{"formula": "TaTiW2", "sg": "Pm-3m, no. 221", "xc": "optB86b-vdW", "remark": "doubtful: it includes the strain energy of another functional's geometry", "energy of formation [eV/atom]": -0.01}
{"formula": "InAlW2O8", "sg": "P-3m1, no. 164", "xc": "EV93", "mean electronic relative permittivity": 3.157, "onset of strong absorption (10 per μm) [eV]": 4.475, "reflectance at 589 nm [%]": 11.35, "refractive index at 589 nm": 2.016, "extinction coefficient at 589 nm": 0.000, "refractive index at 193 nm": 1.798}
{"formula": "La4Hf2O", "sg": "I4/mmm, no. 139", "xc": "MACE-MPA-0 (machine-learned potential)", "volume [Å³/atom]": 28.9}
{"formula": "ideal β-cristobalite silica", "case": "+4.5% uniaxial strain along [111], other dimensions held", "experiment": "unstrained SiO2 (phase not stated): band gap 9.0 eV (indirect)", "xc": "r2SCAN", "calculated band gap [eV]": 5.73}